Computed values

* amorphous InGaZnO4 (cooled at 3 K/ps), In atom (with a share of the trapped electrons; neighbours O at 2.15, 2.21, 2.22, 2.28 and 2.59 Å; nearest metal In at 2.96 Å; 1.9 Å from the defect) at an O vacancy (charge 0; the missing O was bonded to 2 In and 1 Zn; nearest metals In at 1.8 Å, In at 1.9 Å, Zn at 2.0 Å, Ga at 3.0 Å and Zn at 3.4 Å): HSE06 on r2SCAN geometries (remark: such values missed their lab check, which had only other elements; a learned potential made the glass) ¹¹⁵In NQCC (C_Q) 289 MHz, EFG tensor asymmetry 0.03